compound, system, theory, remark, mean distance from the Sr site to its 4 nearest neighbours [Å]
SrSn3O4, 2D sheet, DFT (PBEsol), doubtful, 2.352